{"compound": "elementary step AlCl3* → AlCl2* + Cl* at the Al/Ir-terminated (110) surface of IrAl", "method": "harmonic transition-state theory on RPBE//rev-vdW-DF2", "remark": "the saddle is mainly another motion than the bond's breaking", "log₁₀ of the forward rate constant k_f (s⁻¹) at 200 °C": 9.0, "log₁₀ of the forward rate constant k_f (s⁻¹) at 300 °C": 9.6, "log₁₀ of the forward rate constant k_f (s⁻¹) at 400 °C": 10.1, "log10 of the reverse reaction rate per site in s⁻¹ at unit coverages and 300 °C": 8.9, "common logarithm of the reaction probability per molecule striking the surface from the gas at 300 °C": 0.0}
{"compound": "lithium-intercalated graphite (LiC6)", "method": "RPBE", "remark": "not checked against measurements", "electron-phonon interaction constant lambda": 0.380, "a-axis transport EPC constant": 0.400, "transport electron-phonon coupling constant λ_tr along c": 0.388, "logarithmic average phonon frequency ω_log [meV]": 87.6}
{"compound": "(101) face of alpha-cristobalite SiO2 with 2.4 O-bound trimethylsilyl groups and 2.4 OH groups per square nanometre", "system": "O atom (in N2O; bonded to N, and to Si of the surface) of reacted N2O (turned into CH3N2O (with CH3 from the slab, on Si)), coverage 0.61 per nm²", "method": "HSE06 ΔSCF on r2SCAN+rVV10 geometries", "remark": "not checked against measurements; one of several forms of this termination; other products may be lower", "O 1s binding energy shift relative to O bonded to N in gas-phase N2O [eV]": -4.26}
{"compound": "Al3Ni", "space_group": "Pnma", "method": "r2SCAN meta-GGA", "remark": "not checked against measurements", "percentage Al s character of the projected density of states at the Fermi level [%]": 15, "Al p-orbital share of the PDOS at E_F [%]": 56, "Al d contribution to the projected density of states at the Fermi level [%]": 2, "percentage Ni s character of the projected density of states at the Fermi level [%]": 2, "Ni p-orbital share of the PDOS at E_F [%]": 3, "Ni d contribution to the projected density of states at the Fermi level [%]": 22}
{"compound": "amorphous indium gallium zinc oxide with an atomic ratio of In:Ga:Zn = 5:1:3", "system": "O atom (bonded to 2 In, 1 Ga and 1 Zn; 2.62 Å from the defect) at interstitial H (charge -1; as H on metal; nearest metals In at 1.8 Å, Zn at 1.9 Å, In at 2.3 Å, Ga at 2.5 Å and Zn at 3.4 Å)", "method": "HSE06 on r2SCAN geometries", "remark": "such values missed their lab check; a learned potential made the glass; usually not the lowest form at this charge", "¹⁷O quadrupole coupling constant (C_Q) [MHz]": 3.66}
{"compound": "elementary step CH2C(CH)CH2* → CH2C(C)CH2* + H* on β-Mo2N(001) (Mo/N termination)", "method": "harmonic transition-state theory on RPBE//rev-vdW-DF2", "remark": "the program warned about an electronic state", "log₁₀ of the forward rate constant k_f (s⁻¹) at 200 °C": 11.6, "log₁₀ of the forward rate constant k_f (s⁻¹) at 300 °C": 11.8, "log₁₀ of the forward rate constant k_f (s⁻¹) at 400 °C": 12.0, "log10 of the reverse reaction rate per site in s⁻¹ at unit coverages and 300 °C": 9.2}
{"compound": "bare Ru(0001)", "system": "reaction HfCp(NMe2)3 → C11H22HfN3* + H* (by C-H scission; HfCp(NMe2)3 = (cyclopentadienyl)tris(dimethylamido)hafnium) at a full inhibitor layer of pivalic acid (bound by tBuCOOH → C5H9O2* + ½ H2; 3.8 per nm²), 1.57 nm² cell, gas at 10 Pa", "method": "transition-state theory on r2SCAN+rVV10", "remark": "not checked against measurements; a product has no bond to the surface, and might desorb; with estimated vibrations", "log10 of the reverse rate constant in s⁻¹ at 250 °C": 0.8}
{"compound": "wurtzite Al0.75Sc0.25N with Gd on 2.08% of the cation sites", "system": "stress-free, one quasi-random Al35Sc12GdN48 cell, uniform polarization reversal through the layered hexagonal structure", "method": "r2SCAN+rVV10", "remark": "this method missed its lab check; real films switch at far lower fields", "intrinsic coercive field from max. dE/dP along the path, forward switching [MV/cm]": 18.0, "E_c (intrinsic, max. path slope, backward) [MV/cm]": 17.0}
{"compound": "amorphous InGaZnO4 (cooled at 3 K/ps)", "system": "O atom (bonded to 3 In and 1 Zn; 3.01 Å from the defect) at an O vacancy (charge +2; the missing O was bonded to 3 In; nearest metals In at 2.3 Å, In at 2.6 Å, In at 2.7 Å, Ga at 2.8 Å and Ga at 3.1 Å)", "method": "HSE06 on r2SCAN geometries", "remark": "such values missed their lab check; a learned potential made the glass", "¹⁷O quadrupole coupling constant (C_Q) [MHz]": -3.06}
{"compound": "TiBr4/monoclinic ZrO2(-111) adsorption system, bare surface", "system": "coverage 0.75 per nm², intact", "method": "r2SCAN+rVV10", "remark": "not checked against measurements", "adsorbate binding energy E_b (more negative = stronger binding) [eV]": -3.13}
{"compound": "asymmetric 43.2° grain boundary (5 -8 4)/(-10 -2 1) (Σ35) in CsCl-type RhAl", "method": "RPBE", "remark": "not checked against measurements", "γ_GB [J/m²]": 1.47}
{"compound": "w-aluminum nitride", "system": "manganese interstitial defect, charge +1", "method": "DFT (PBEsol)", "on-site IFC of Mn (softest axis) [eV/Å²]": 17.6, "Mn self-force constant in the principal direction of intermediate stiffness [eV/Å²]": 31.3, "on-site spring constant k_max of manganese in the direction of greatest stiffness [eV/Å²]": 31.3}